{"formula": "MoSn2S2Se4", "sg": "C2/m", "xc": "PBEsol+DMFT", "calculated energy band gap [eV]": 0.00}